PbCd2ZnSe4 (space group P3m1), at 1.5 GPa
functional: HSE06@PBE
theoretical E_gap: 1.74 eV